| Compound | Symmetry | System | Method | Remark | Theoretical band gap [eV] |
|---|---|---|---|---|---|
| η-AuSn4 | Ccce | orthorhombic Ccce starting geometry | hybrid DFT (HSE06) | - | 0.0 |
| BaHg2BiSb | P2_1/m | - | N12 | - | 0.0 |
| Ba2AgSbO6 | I4/m | -2.4% strain applied along the [001] axis | DFT (r2SCAN) | - | 0.8 |
| MgHgZnTe3 | Imm2 | - | DD-r2SCANH | - | 1.6 |
| CH4N2O | P2_1/c | - | HSE06+D3 | - | 6.3 |
| AgSbS | Pnma | - | hybrid DFT (HSE06) | - | 0.9 |
| Ba2CoAuN | P4/mmm | (001) in-plane biaxial strain of -0.5% | PBEsol+DMFT | - | 0.0 |
| MgZrN2 | P3m1 | - | BLYP | - | 2.2 |
| WHfO4 | P4/nbm | - | AM05 | doubtful: a missing or small moment may come from starting with too little spin, or none | 0.0 |
| TiTa2Ge6 | C222 | uniaxial strain ∥ [001]: +2.4%, transverse dimensions constant | BEEF-vdW | - | 0.0 |
| SeO2 | P42/mbc | - | rev-vdW-DF2 | - | 3.3 |
| Al2SnS | I-42d | - | DD-r2SCANH | - | 1.5 |
| Au2Zn3Ga3 | R32 | - | DFT (PBEsol) | - | 0.0 |
| C6I6 | P21/c | - | GW (G0W0@r2SCAN) | - | 3.1 |
| CoNiCu | P3m1 | - | DFT-LDA | - | 0.0 |
| AgNi3Cu2 | P-3m1 | - | r2SCAN+rVV10 | - | 0.0 |